First-principles data

## tetragonal La2TbAg intermetallic (I4/mmm, #139)
MACE-MPA-0 (machine-learned potential) results
B0: 37 GPa

## tetragonal Co4In3Ge (cobalt indium germanide) (P4/mmm, #123), at 10 GPa
r²SCAN results
D(E) averaged from about 0.2 eV below to about 0.2 eV above EF: 0.416 states/eV per atom
spin polarization near EF: 8.28 %
max. atomic spin moment ms: 0.746 μ_B

## tetragonal Ti2Ni4AlGa intermetallic (P4/mmm, #123)
r²SCAN results
remark: without LO-TO splitting
highest Γ-point phonon frequency: 346 1/cm

## Ru4Ni2Pd3 (Immm)
r²SCAN results
D(E) averaged from about 0.2 eV below to about 0.2 eV above EF: 1.188 states/eV per atom

## Ca2Nb2SnGe (Cmcm), +1% uniaxial strain along [010], other dimensions held
r²SCAN+SOC results
D(E) averaged from about 0.4 eV below to about 0.4 eV above EF: 0.610 states/eV per atom

## tetragonal CdScBi intermetallic (P4/nmm, #129)
WC results
D(E) averaged from about 0.2 eV below to about 0.2 eV above EF: 0.512 states/eV per atom

## orthorhombic Sn3SiC (Ima2, #46)
r²SCAN results
remark: doubtful
D(E) averaged from about 0.2 eV below to about 0.2 eV above EF: 0.287 states/eV per atom

## hexagonal SrMgSi4 (strontium magnesium silicide) (P6/mmm, #191)
GGA-PBEsol results
remark: without LO-TO splitting
highest Γ-point phonon frequency: 311 1/cm

## trigonal Ti2N2Te (P-3m1, #164)
r²SCAN results
average volume per atom: 14.3 Å³ per atom

## monoclinic Ti3Ni3PtSb4 (titanium nickel platinum antimonide) (Cm, #8), keeping the Ti3Ni3PtBi4 lattice
BEEF-vdW results
conduction-band effective mass: 0.96 mₑ

## monoclinic Co2Ag2Ir3 intermetallic (Cm, #8), biaxially strained by +1.6% in the (001) plane, cell otherwise fixed
GGA-PBEsol results
D(E) averaged from about 0.2 eV below to about 0.2 eV above EF: 1.150 states/eV per atom
spin polarization near EF: -15.58 %
max. atomic spin moment ms: 1.756 μ_B
strain energy: 10.55 meV atom⁻¹
mean in-plane stress (negative in compression): 7.243 GPa

## Hf2MgC (Cmcm)
PET-OMAD-S (machine-learned potential) results
average volume per atom: 17.2 Å³ per atom

## orthorhombic Mn3C4 (manganese carbide) (Immm, #71)
r²SCAN results
D(E) averaged from about 0.2 eV below to about 0.2 eV above EF: 0.497 states/eV per atom
spin polarization near EF: -22.27 %
max. atomic spin moment ms: 3.210 μ_B

## hexagonal NaNbS2 (sodium niobium sulfide) (P-6m2, #187), biaxially strained by -2% in the (0001) plane
HSE results
theoretical bandgap: 1.06 eV

## indium monoselenide, sheet, uniaxial ε = -0.8% along the shortest lattice translation
r²SCAN results
E_vac − E_CBM: 4.24 eV

## Cu4Sb4Se3STe4 (Pm), -3% biaxial strain in the (001) plane
HSE06+D3(BJ) results
theoretical direct band gap: 0.958 eV

## Ti3GaC (Pm-3m), +1.5% biaxial strain in the (001) plane
HSE results
D(E) averaged from about 0.2 eV below to about 0.2 eV above EF: 0.461 states/eV per atom
strain energy: 7.802 meV atom⁻¹
mean in-plane stress (negative in compression): 5.646 GPa

## MgCo4Zn3 (P4/mmm)
GGA-PBEsol results
average volume per atom: 12.0 Å³ per atom

## rhombohedral germanium diselenide (R-3m, #166), keeping the HfSe2 lattice
rev-vdW-DF2 results
theoretical bandgap: 0.00 eV
experiment: unstrained GeSe2 (amorphous): optical gap 2.2 eV (optical absorption)

## tetragonal Ti4RuZn intermetallic (P4/mmm, #123)
MACE-MPA-0 (machine-learned potential) results
remark: without LO-TO splitting
highest Γ-point phonon frequency: 285 1/cm

## YUO4 (P4/mmm), +2.4% biaxial strain in the (001) plane, other dimensions held
HSE results
magnetic moment: 0.17 μB per atom

## tetragonal Hf2Pb intermetallic (I4/mcm, #140)
GGA-PBEsol results
remark: doubtful
D(E) averaged from about 0.2 eV below to about 0.2 eV above EF: 0.359 states/eV per atom

## orthorhombic Pt2Al intermetallic (Pmma, #51), biaxially strained by -1% in the (100) plane
MACE-MPA-0 (machine-learned potential) results
strain energy: 3.216 meV atom⁻¹
mean in-plane stress (negative in compression): -3.471 GPa

## monoclinic PdFe4 intermetallic (C2/m, #12)
SevenNet-l3i5 (machine-learned potential) results
B0: 184 GPa

## Ru2Cu3 (R-3m)
GGA-PBEsol results
lowest zone-centre optic mode frequency (negative when imaginary): 72.16 1/cm

## hexagonal ordered NaSe0.5S0.5 (P6_3mc, #186), biaxially strained by +1.6% in the (10-10) plane, cell otherwise fixed
GW (G0W0 from r²SCAN) results
theoretical direct band gap: 2.730 eV

## rhombohedral Ag5NiSn2 intermetallic (R3m, #160)
GGA-PBEsol results
average volume per atom: 17.2 Å³ per atom

## trigonal Mg2Pb2SSe3 (P3m1, #156)
HSE results
theoretical direct band gap: 2.297 eV

## Mn5Fe2Pt3 (P4/mmm)
optB88-vdW results
magnetic moment: 1.82 μB per atom

## V6NiBi2 (P-62m)
GGA-PBEsol results
average volume per atom: 15.7 Å³ per atom

## trigonal Y2Pt4CdGa intermetallic (P-3m1, #164)
M06-SX results
D(E) averaged from about 0.2 eV below to about 0.2 eV above EF: 0.326 states/eV per atom

## monoclinic ZrSn2S4Se2 (Cm, #8), [010] axis strained uniaxially by +1.6%
PET-OMat-S+D3(BJ) (machine-learned potential) results
strain energy: 1.771 meV atom⁻¹
uniaxial stress (tension positive): 1.522 GPa